Compound; Space group; Case; Method; Remark; Result
In8PAs7; Amm2; -; HISS; -; "calculated maximum bandgap in the neighbourhood of the Fermi energy 0.928 eV; calculated occupied-unoccupied gap 0.928 eV"
ZnNiLa2O6; C2/m; neutral nickel vacancy (VNi), periodic cell with 40 atoms; HSE06 hybrid DFT; doubtful: a hybrid seldom loses a moment, so this one has probably kept a false state from its start; "calculated maximum bandgap in the neighbourhood of the Fermi energy 0.635 eV; calculated occupied-unoccupied gap 0.000 eV; net magnetic moment of the simulation cell (spin only) 0.000 μ_B; largest on-site spin moment 0.533 μ_B"
ordered Hg0.25Zn0.75Se; Pmn2_1; -; HISS+SOC; -; "calculated maximum bandgap in the neighbourhood of the Fermi energy 1.971 eV; calculated occupied-unoccupied gap 1.971 eV; Voigt–Reuss–Hill shear modulus 27.51 GPa; Hill Young's modulus EH 72.27 GPa; polycrystalline Poisson's ratio ν (Hill average) 0.314"
M-type TaLuO4; -; phosphorus substitutional on oxygen (PO) (4-fold site), 6.25% P substitution; r2SCAN meta-GGA; -; "calculated maximum bandgap in the neighbourhood of the Fermi energy 1.661 eV; calculated occupied-unoccupied gap 0.880 eV"